Calculated properties

At the HSE06 on r2SCAN geometries level, a Ga atom (bonded to 4 O; 3.33 Å from the defect) at an O vacancy holding two H (charge +2; as one H on metal and a hydroxyl; the missing O was bonded to 2 In and 1 Ga; nearest metals Ga at 1.9 Å, In at 2.3 Å, In at 2.4 Å, In at 3.4 Å and Ga at 3.5 Å) in amorphous In-Ga oxide (In:Ga = 1:2) (remark: such values missed their lab check; a learned potential made the glass; includes a lasting rearrangement of the glass) shows a quadrupole coupling C_Q of ⁷¹Ga of 3.3 MHz.
According to r²SCAN, a Ga atom (bonded to 4 O at 1.80 to 1.88 Å) in a-GaZnO (Ga:Zn = 2:1) (defect-free, melt-quenched sample 3) (remark: such values missed their lab check; a learned potential made the glass) has a quadrupole coupling C_Q of ⁷¹Ga of -17.3 MHz and a field-gradient asymmetry η of 0.32.
According to r²SCAN, a Ga atom (bonded to 4 O; 3.19 Å from the defect) at an O vacancy (charge 0; the missing O was bonded to 3 Ga; nearest metals Ga at 1.6 Å, Ga at 1.7 Å, Ga at 2.3 Å, Ga at 3.2 Å and Ga at 3.3 Å) in a-GaZnO (Ga:Zn = 5:1) (remark: such values missed their lab check; a learned potential made the glass; includes a lasting rearrangement of the glass) has a quadrupole coupling C_Q of ⁷¹Ga of -12.1 MHz and a field-gradient asymmetry η of 0.42.
At the HSE06 on r2SCAN geometries level, a Ga atom (bonded to 5 O; 3.34 Å from the defect) at an O vacancy holding one H (charge -1; as H on metal; the missing O was bonded to 1 In and 2 Ga; nearest metals In at 1.8 Å, Ga at 1.8 Å, Ga at 2.4 Å, Ga at 3.2 Å and Ga at 3.3 Å) in amorphous phase of In-Ga-Zn-O with 1:4:1 cation stoichiometry (remark: such values missed their lab check; a learned potential made the glass; metals trap two of the electrons, and in HSE06 such forms are almost never as stable as charge +1; the sign means little, as η is near 1) shows a quadrupole coupling C_Q of ⁷¹Ga of -4.7 MHz.
At the HSE06 on r2SCAN geometries level, a Ga atom (bonded to 4 O; 3.48 Å from the defect) at an O vacancy (charge +2; the missing O was bonded to 3 Ga; nearest metals Ga at 1.9 Å, Ga at 2.1 Å, Ga at 2.4 Å, Ga at 3.5 Å and Ga at 3.5 Å) in amorphous form of Ga2O3 (remark: such values missed their lab check; a learned potential made the glass) shows a quadrupole coupling C_Q of ⁷¹Ga of -13.5 MHz.
At the LAK on r2SCAN geometries level, a Ga atom (bonded to 4 O; 2.68 Å from the defect) at interstitial H (charge +1; as a hydroxyl; nearest metals Ga at 2.4 Å, In at 2.6 Å, Ga at 2.7 Å, Zn at 2.9 Å and Ga at 3.2 Å) in amorphous phase of In-Ga-Zn-O with 1:3:2 cation stoichiometry (remark: such values missed their lab check; a learned potential made the glass) shows a quadrupole coupling C_Q of ⁷¹Ga of 13.1 MHz.
According to HSE06 on r2SCAN geometries, a Ga atom (neighbours O at 1.88, 1.91, 1.95, 1.98 and 2.03 Å; nearest metal In at 3.05 Å; 2.95 Å from the defect) at interstitial H (charge +1; as a hydroxyl; nearest metals Ga at 2.4 Å, Ga at 2.5 Å, Ga at 2.9 Å, In at 3.0 Å and Ga at 3.1 Å) in a-InGaO (In:Ga = 1:5) (remark: such values missed their lab check; a learned potential made the glass; includes a lasting rearrangement of the glass) has a quadrupole coupling C_Q of ⁷¹Ga of -17.0 MHz and a field-gradient asymmetry η of 0.78.
According to HSE06 on r2SCAN geometries, a Ga atom (neighbours O at 1.84, 1.88, 1.98 and 2.04 Å; H at 1.77 Å; nearest metal In at 3.30 Å; 1.77 Å from the defect) at an O vacancy holding one H (charge +1; as H on metal; the missing O was bonded to 1 In and 2 Ga; nearest metals Ga at 1.8 Å, Ga at 2.0 Å, In at 2.6 Å, In at 3.3 Å and In at 3.3 Å) in a-InGaO (In:Ga = 2:1) (remark: such values missed their lab check; a learned potential made the glass) has a quadrupole coupling C_Q of ⁷¹Ga of 12.1 MHz and a field-gradient asymmetry η of 0.65.
At the LAK on r2SCAN geometries level, a Ga atom (bonded to 4 O; 3.29 Å from the defect) at an O vacancy with one H 4.2 Å away (charge -1; as H on metal; the missing O was bonded to 2 In, 1 Ga and 1 Zn; the metals nearest to the vacant site are In at 1.6 Å, In at 2.0 Å, Zn at 2.2 Å, Ga at 3.3 Å and Ga at 3.4 Å) in amorphous form of InGaZnO4 (remark: such values missed their lab check; a learned potential made the glass; metals trap two of the electrons, and in HSE06 such forms are almost never as stable as charge +1) shows a quadrupole coupling C_Q of ⁷¹Ga of -11.7 MHz.
At the LAK on r2SCAN geometries level, a Ga atom (bonded to 4 O; 3.81 Å from the defect) at interstitial H (charge +1; as a hydroxyl; nearest metals Ga at 2.4 Å, Zn at 2.7 Å, Ga at 2.8 Å, Zn at 2.8 Å and Ga at 3.4 Å) in a-GaZnO (Ga:Zn = 1:1) (remark: such values missed their lab check; a learned potential made the glass) shows a quadrupole coupling C_Q of ⁷¹Ga of -20.1 MHz.
According to r²SCAN, a Ga atom (bonded to 6 O at 1.92 to 2.16 Å) in amorphous phase of In-Ga-Zn-O with 1:2:1 cation stoichiometry (defect-free, melt-quenched sample 8) (remark: such values missed their lab check; a learned potential made the glass) has a quadrupole coupling C_Q of ⁷¹Ga of -8.4 MHz and a field-gradient asymmetry η of 0.11.
According to LAK on r2SCAN geometries, a Ga atom (bonded to 4 O; 3.05 Å from the defect) at interstitial H (charge +1; as a hydroxyl; nearest metals In at 2.7 Å, In at 2.8 Å, Zn at 2.8 Å, Zn at 2.8 Å and Ga at 3.1 Å) in amorphous In-Ga-Zn oxide (In:Ga:Zn = 2:1:3) (remark: such values missed their lab check; a learned potential made the glass; includes a lasting rearrangement of the glass; the sign means little, as η is near 1) has a quadrupole coupling C_Q of ⁷¹Ga of 12.8 MHz.
At the LAK on r2SCAN geometries level, a Ga atom (neighbours O at 1.85, 1.87, 1.99 and 2.26 Å; H at 1.57 Å; nearest metal Ga at 3.12 Å; 1.57 Å from the defect) at an O vacancy holding one H (charge -1; as H on metal; the missing O was bonded to 1 In, 2 Ga and 1 Zn; nearest metals Ga at 1.8 Å, Ga at 2.2 Å, In at 2.5 Å, Ga at 3.0 Å and Zn at 3.2 Å) in amorphous phase of In-Ga-Zn-O with 3:2:1 cation stoichiometry (remark: such values missed their lab check; a learned potential made the glass; it may ionize in a larger cell; metals trap two of the electrons, and in HSE06 such forms are almost never as stable as charge +1; includes a lasting rearrangement of the glass) shows a quadrupole coupling C_Q of ⁷¹Ga of 22.1 MHz and a field-gradient asymmetry η of 0.81.
According to HSE06 on r2SCAN geometries, a Ga atom (bonded to 4 O; 3.58 Å from the defect) at an O vacancy (charge +2; the missing O was bonded to 4 Zn; nearest metals Zn at 2.4 Å, Zn at 2.8 Å, Zn at 3.0 Å, Zn at 3.1 Å and Ga at 3.6 Å) in amorphous phase of In-Ga-Zn-O with 1:3:6 cation stoichiometry (remark: such values missed their lab check; a learned potential made the glass; includes a lasting rearrangement of the glass) has a quadrupole coupling C_Q of ⁷¹Ga of 18.4 MHz.
At the HSE06 on r2SCAN geometries level, a Ga atom (bonded to 4 O at 1.83 to 1.86 Å) (the higher in coupling of 2 such) in amorphous phase of In-Ga-Zn-O with 2:3:1 cation stoichiometry (defect-free, melt-quenched sample 5) (remark: such values missed their lab check; a learned potential made the glass) shows a quadrupole coupling C_Q of ⁷¹Ga of -9.3 MHz.
At the LAK on r2SCAN geometries level, a Ga atom (bonded to 4 O; 2.80 Å from the defect) at an O vacancy (charge +2; the missing O was bonded to 1 In and 2 Ga; nearest metals In at 2.2 Å, Ga at 2.4 Å, Ga at 2.8 Å, In at 2.9 Å and In at 3.4 Å) in a-InGaO (In:Ga = 1:1) (remark: such values missed their lab check; a learned potential made the glass; includes a lasting rearrangement of the glass) shows a quadrupole coupling C_Q of ⁷¹Ga of 19.7 MHz.